First-principles data

Si(100)-(2×1):H,OH (one of each per dimer, OH at the same end of every dimer in a row), band of the rock of CH3 bonded to C (mixed with the skeletal bend at N bonded to two C and Hf; skeletal bend at Hf bonded to three N and O; the 3rd highest in wavenumber of 3 such; one mode per cell) at the reacting site after the step O-H* + Hf(NEtMe)4 → O-Hf(NEtMe)3* + HNEtMe, supercell cross-section 1.2 nm²
functional: rev-vdW-DF2
remark: the product may have lower forms
harmonic frequency: 432 cm^-1